Computed values

According to DFT (r2SCAN), Ba3Zn2Pb2Si2 in Cm, #8 has a Si-site bond length averaged over the 3 nearest neighbours of 2.613 Å.